First-principles data

formula, case, theory, remark, C44 [GPa], C55 [GPa], C66 [GPa]
"Mg-doped, O-deficient Pca2_1 HfO2 with Mg on 3.12% of cation sites and O vacancies on 1.56% (charge-compensating) plus 3.12% (uncompensated) of the O sites", "0 GPa, Hf31MgO61 quasirandom supercell, single configuration, single domain, 1-axis on the long axis, 3-axis on the polarization vector as defined from cubic fluorite", PBEsol, not checked against measurements, 83, 81, 119
polar orthorhombic (Pca21) Hf0.75Zr0.25O2 with Gd on 12.5% of the cation sites and compensating vacancies on 3.12% of the O sites, "0 GPa, Hf21Zr7Gd4O62 quasirandom supercell, single configuration, single domain, 1-axis on the long axis, 3-axis on the polarization vector as defined from cubic fluorite", r²SCAN, not checked against measurements, 77, 60, 100
polar orthorhombic (Pca21) Hf0.5Zr0.5O2 with Pr on 12.5% of the cation sites and compensating vacancies on 3.12% of the O sites, "stress-free, one quasi-random Hf14Zr14Pr4O62 cell, single domain, axis 1 the long one and 3 along the polarization as counted from fluorite", r²SCAN, not checked against measurements, 74, 57, 93
polar orthorhombic (Pca21) HfO2 with Mg on 6.25% of the cation sites and compensating vacancies on 3.12% of the O sites, "(001)-oriented film, ε = -2% (biaxial), one Hf30Mg2O62 special quasirandom structure, monodomain, x1 along the long cell axis, x3 along P referenced to fluorite", r²SCAN+rVV10, not checked against measurements, 75, 88, 122
polar orthorhombic (Pca21) HfO2 with Y on 6.25% of the cation sites and V on 6.25% of the cation sites, "stress-free, one quasi-random Hf28Y2V2O64 cell, single domain, axis 1 the long one and 3 along the polarization as counted from fluorite", LDA, not checked against measurements, 80, 67, 110
"La- and Cl-doped o-Hf0.5Zr0.5O2 (Pca2₁), La on 6.25% of cation sites and Cl on 3.12% of anion sites", "0 GPa, Hf15Zr15La2O62Cl2 quasirandom supercell, single configuration, single domain, 1-axis on the long axis, 3-axis on the polarization vector as defined from cubic fluorite", LDA, not checked against measurements, 79, 90, 122
polar orthorhombic (Pca21) HfO2 with N on 1.56% of the anion sites and H on 1.56% of the anion sites, "stress-free, Hf32O62NH cell, single domain, axis 1 the long one and 3 along the polarization as counted from fluorite", HSE06, not checked against measurements, 96, 92, 132
polar orthorhombic (Pca21) Hf0.25Zr0.75O2 with Y on 6.25% of the cation sites and compensating vacancies on 1.56% of the O sites, "0 GPa, Zr23Hf7Y2O63 quasirandom supercell, single configuration, single domain, 1-axis on the long axis, 3-axis on the polarization vector as defined from cubic fluorite", PBEsol, not checked against measurements, 78, 75, 109